Simulation summary

formula  space group  case  method  remark  average volume per atom [A^3/atom]
Nb$_{2}$Ni  Cmmm  atomic ordering with Cmmm symmetry  SevenNet-l3i5 (machine-learned potential)  doubtful: it relaxed to a cell whose proportions differ from the given one's by over 8%  16.2